amorphous Al2O3 with 7.2 OH per nm², full inhibitor layer of acetic acid (bound by AcOH + OH* → C2H3O2* + H2O), 1.11 nm² cell, 5.4 molecules per nm²
functional: r²SCAN+rVV10
remark: one patch of a glass that a learned potential made; the full layer is unfavourable at 200 °C and 100 Pa; the slab has a lower form
maximum pinhole diameter after loss of the most weakly bound molecule: 3.0 Å
fractional surface coverage by the molecules' van der Waals spheres: 0.86
maximum gap diameter, d_max: 1.9 Å
mean z_top of the molecules above the surface: 2.7 Å